Q: What does LDA give for substitutional Se on the As site (site 3 of 4) in Al2Ga6As7Sb in Pmm2, no. 25 (1 in every 14 substituted) (remark: doubtful: it includes the strain energy of another functional's geometry)?
A: The substitution energy E_sub is 0.39 eV.